First-principles data

- solid C15H30N3S6Sb (SMILES CCN(CC)C(=S)[S][Sb]([S]C(=S)N(CC)CC)[S]C(=S)N(CC)CC), ordered model of a disordered molecular solid, P21/c symmetry, primitive-cell Z = 4: r²SCAN-D4//rev-vdW-DF2 (remark: the same calculation in rev-vdW-DF2 missed its lab check on differences between like compounds) latent heat of sublimation at 298 K 174.6 kJ mol⁻¹
- solid Pb(C9H10NS2)2 (C9H10NS2 has SMILES CN(Cc1ccccc1)C(=S)[S-]), molecular solid crystallizing in P2/c, primitive cell containing 2 formula units: r²SCAN+rVV10//rev-vdW-DF2 (remark: the same calculation in rev-vdW-DF2 missed its lab check on differences between like compounds) latent heat of sublimation at 298 K 211.6 kJ mol⁻¹
- sublimation Hf2(C6H15NSi)2(NMe2)4(s) → Hf2(C6H15NSi)2(NMe2)4(g) (C6H15NSi has SMILES CC(C)(C)[Si](C)(C)[N-2]), molecular solid crystallizing in P21/c, primitive cell containing 2 formula units: PBE0-D4//rev-vdW-DF2 (remark: the same calculation in rev-vdW-DF2 missed its lab check on differences between like compounds) latent heat of sublimation at 298 K 121.6 kJ mol⁻¹